Calculated properties

| formula | space group | case | functional | remark | result |
|---|---|---|---|---|---|
| MgNi2Ga | - | thin film exposing the (110) face, around 8 angstroms thick, outermost gallium swapped out for tin | r²SCAN | - | density of electronic states g(E) within roughly 0.2 eV on either side of the Fermi level 0.610 states/eV per atom |
| Ti3Ta2C4(001) surface | No. 12 | 13.0 Å thick | r2SCAN+SOC | - | density of electronic states g(E) within roughly 0.2 eV on either side of the Fermi level 0.445 states/eV per atom |
| WP4 | C2/c | - | rMS-RPBEl | - | density of electronic states g(E) within roughly 0.2 eV on either side of the Fermi level 0.093 states/eV per atom |
| Ge5Si4C(11-20) surface | No. 160 | 5.7 Å thick | LDA | - | density of electronic states g(E) within roughly 0.2 eV on either side of the Fermi level 0.235 states/eV per atom |
| TaWSi4(110) surface | No. 123 | 11.4 Å thick | r²SCAN | - | density of electronic states g(E) within roughly 0.2 eV on either side of the Fermi level 0.502 states/eV per atom |
| Hf3Ti2C5(010) surface | No. 71 | 4.5 Å thick | r²SCAN | - | density of electronic states g(E) within roughly 0.2 eV on either side of the Fermi level 0.188 states/eV per atom |
| IrRh2Pt | No. 123 | - | r²SCAN | - | density of electronic states g(E) within roughly 0.2 eV on either side of the Fermi level 1.030 states/eV per atom; mean Fermi speed 4.916 10⁵ m/s |
| Ta4Pd(010) surface | No. 69 | 6.7 Å thick | HSE06 | - | density of electronic states g(E) within roughly 0.2 eV on either side of the Fermi level 0.663 states/eV per atom |
| Ti3S | Cmcm | - | WC | - | density of electronic states g(E) within roughly 0.2 eV on either side of the Fermi level 0.772 states/eV per atom |
| Au2Ag3(001) surface | No. 71 | 21.5 Å thick | v2-sregTM | - | density of electronic states g(E) within roughly 0.2 eV on either side of the Fermi level 0.265 states/eV per atom |
| MgHf5Ir6(001) surface | No. 71 | 13.0 Å thick | HSE06 | doubtful | density of electronic states g(E) within roughly 0.2 eV on either side of the Fermi level 0.543 states/eV per atom |
| Fe4CoAl | - | thin film exposing the (110) face, around 8 angstroms thick, outermost aluminum swapped out for indium | PBEsol | - | density of electronic states g(E) within roughly 0.2 eV on either side of the Fermi level 0.827 states/eV per atom; spin polarisation of the electronic states near the Fermi level -38.13 %; maximum spin magnetic moment on a single atom 2.690 μ_B |
| Cu6InSn(11-20) surface | No. 187 | 8.1 Å thick | HSE06 | doubtful | density of electronic states g(E) within roughly 0.2 eV on either side of the Fermi level 0.241 states/eV per atom |
| CaIr2SiGe(100) surface | No. 129 | 6.2 Å thick | r²SCAN | - | density of electronic states g(E) within roughly 0.2 eV on either side of the Fermi level 0.490 states/eV per atom |
| Pt7Ag5(100) surface | No. 10 | 11.9 Å thick | BLYP | - | density of electronic states g(E) within roughly 0.2 eV on either side of the Fermi level 0.877 states/eV per atom |
| SrAl2(11-20) surface | No. 191 | 13.9 Å thick | LDA | - | density of electronic states g(E) within roughly 0.2 eV on either side of the Fermi level 0.765 states/eV per atom |
| V3Mo2Ru(010) surface | No. 65 | 6.4 Å thick | SG4 | - | density of electronic states g(E) within roughly 0.2 eV on either side of the Fermi level 1.104 states/eV per atom |
| Cr2Rh3Pt4 | No. 12 | - | r²SCAN | not the ground state; doubtful | density of electronic states g(E) within roughly 0.2 eV on either side of the Fermi level 0.987 states/eV per atom; spin polarisation of the electronic states near the Fermi level 35.00 %; maximum spin magnetic moment on a single atom 3.072 μ_B |
| Pd4Ag | Immm | (001) surface, 13.8 Å film | r²SCAN | - | density of electronic states g(E) within roughly 0.2 eV on either side of the Fermi level 1.661 states/eV per atom |
| CaRhSb2(100) surface | No. 129 | 10.8 Å thick | BLYP | doubtful | density of electronic states g(E) within roughly 0.2 eV on either side of the Fermi level 0.555 states/eV per atom |
| Pt4Ni4Ga(100) surface | No. 139 | 7.8 Å thick | r²SCAN | - | density of electronic states g(E) within roughly 0.2 eV on either side of the Fermi level 0.830 states/eV per atom; spin polarisation of the electronic states near the Fermi level -56.94 %; maximum spin magnetic moment on a single atom 0.855 μ_B |
| Mg2Ga(0001) surface | No. 194 | 14.4 Å thick | optB86b-vdW | - | density of electronic states g(E) within roughly 0.2 eV on either side of the Fermi level 0.395 states/eV per atom |
| ScHfAg(001) surface | No. 62 | 12.0 Å thick | HSE03 | - | density of electronic states g(E) within roughly 0.2 eV on either side of the Fermi level 1.166 states/eV per atom |
| MgYScAl(110) surface | No. 216 | 10.0 Å thick | PBEsol | - | density of electronic states g(E) within roughly 0.2 eV on either side of the Fermi level 0.983 states/eV per atom |
| ScHfP2(110) surface | No. 141 | 3.7 Å thick | r²SCAN | doubtful | density of electronic states g(E) within roughly 0.2 eV on either side of the Fermi level 0.484 states/eV per atom |
| Nb3In(110) surface | No. 123 | 9.6 Å thick | r²SCAN | doubtful | density of electronic states g(E) within roughly 0.2 eV on either side of the Fermi level 0.919 states/eV per atom |
| Sr2CuGe2(001) surface | No. 12 | 9.9 Å thick | vdW-DF3-opt2 | - | density of electronic states g(E) within roughly 0.2 eV on either side of the Fermi level 0.873 states/eV per atom |
| Ca6AuAg(100) surface | No. 139 | 13.0 Å thick | vdW-DF2 | - | density of electronic states g(E) within roughly 0.2 eV on either side of the Fermi level 0.972 states/eV per atom |
| Ta2Ru3IrAl2 | No. 99 | - | HISS | - | density of electronic states g(E) within roughly 0.2 eV on either side of the Fermi level 0.329 states/eV per atom |
| MnAl4(110) surface | No. 87 | 8.8 Å thick | WC | - | density of electronic states g(E) within roughly 0.2 eV on either side of the Fermi level 0.531 states/eV per atom; spin polarisation of the electronic states near the Fermi level 7.34 %; maximum spin magnetic moment on a single atom 1.942 μ_B |
| LaRhPdSi2(100) surface | No. 119 | 8.3 Å thick | PBEsol | - | density of electronic states g(E) within roughly 0.2 eV on either side of the Fermi level 0.506 states/eV per atom |
| Ti2VSe6 | C2/m | sheet, 1 layer | r2SCAN+D3(BJ) | - | density of electronic states g(E) within roughly 0.2 eV on either side of the Fermi level 0.360 states/eV per atom; spin polarisation of the electronic states near the Fermi level 69.82 %; maximum spin magnetic moment on a single atom 1.458 μ_B |